Computed values

Au2InSn, (100)-oriented film, ~8 Å thick ({11-20} of the parent hexagonal lattice) by BEEF-vdW (remark: doubtful) → density of states within about 0.2 eV of the Fermi level 0.464 states/eV per atom
Cu2MnRb2Te4 (No. 12) by r²SCAN → density of states within about 0.2 eV of the Fermi level 0.419 states/eV per atom, spin polarisation near the Fermi level 36.33 %, largest spin moment on one atom 4.133 μB
Ge2NiTi (No. 129), (100) face, film thickness 7.4 Å by r²SCAN → density of states within about 0.2 eV of the Fermi level 0.776 states/eV per atom
AuHf2Pt, (001)-oriented film, thickness ≈ 13 Å, indices referred to the ordered cell, Ti substituted for the outermost Hf by PBEsol → density of states within about 0.2 eV of the Fermi level 0.837 states/eV per atom, spin polarisation near the Fermi level 21.55 %, largest spin moment on one atom 0.585 μB